Calculated properties

When a (11-20)-oriented trigonal Ti2TaMo3 surface (P3m1, No. 156) (9.1 Å film) is calculated with r²SCAN, the D(E) averaged from about 0.2 eV below to about 0.2 eV above EF is 1.053 states/eV per atom.
When a (001)-oriented monoclinic MnSe2O5 surface (C2/c, No. 15) (12.7 Å film) is calculated with PBEsol, the surface energy σ is 0.20 J m-2.
We ran r²SCAN on a (111)-oriented cubic Ba2IrO6 surface (Fm-3m, No. 225) (14.0 Å film) and found that its surface energy σ is 0.35 J m-2.
When Ge replacing Ga in hexagonal Au3Ag3Ga (P63/m, No. 176) (1 in 4) is calculated with r²SCAN+SOC (remark: doubtful: it includes the strain energy of another functional's geometry), the ΔE_sub is 0.65 eV.